Calculated properties

LaIrIn2 (Cmcm)
functional: rev-vdW-DF2
remark: doubtful: it includes the strain energy of another functional's geometry
formation energy: -0.51 eV atom⁻¹

(001) TiTa2W2Mo4 surface (C2/m), 13.4 Å thick
functional: DFT (PBEsol)
WF: 4.69 eV

RbGeF2Cl (P21/m), neutral Ar in an interstitial position, 40-site supercell, all Δμ = 0 relative to the elemental phases
functional: HSE06 hybrid DFT
remark: doubtful: it includes the strain energy of another functional's geometry
formation energy E_f: 0.86 eV

Au (Fm-3m), Y substituting for Au, 1 in 27
functional: mBEEF
D(E) averaged from about 0.4 eV below to about 0.4 eV above E_F: 0.314 states/eV per atom

InGa7P6As2 (Cm)
functional: r2SCAN meta-GGA
calculated largest E_g near the Fermi energy: 1.500 eV
calculated energy separation between the highest filled and lowest empty states: 1.500 eV

Na7LiO8 (C2/m)
functional: SevenNet-l3i5 (machine-learned potential)
formation energy: -1.06 eV atom⁻¹

Hf4SnS10 (C2/m), 2D form, 2-layer slab
functional: r2SCAN+D3(BJ)
calculated smallest valence-to-conduction band gap at the same k-point: 1.735 eV

Pb3CdSeTe3 (Amm2)
functional: PET-OMat-S (machine-learned potential)
formation energy: -0.42 eV atom⁻¹

(100) Ba2InO3F surface (P4/nmm), 8.3 Å thick
functional: HSE06 hybrid DFT
calculated smallest valence-to-conduction band gap at the same k-point: 3.167 eV

In3NP2 (Cmc21), (110) surface, 7.7 Å film
functional: vdW-DF-C09
ionization potential: 5.33 eV

Hf2TiS6, neutral S-site vacancy in a sheet, 36-atom supercell
functional: HISS
remark: doubtful
calculated largest E_g near the Fermi energy: 1.954 eV

HfAg3S4 (P-43m), neutral Ag-on-Hf antisite defect, 32-site supercell, all Δμ = 0 relative to the elemental phases
functional: r2SCAN+SOC
remark: doubtful: it includes the strain energy of another functional's geometry
formation energy E_f: 7.05 eV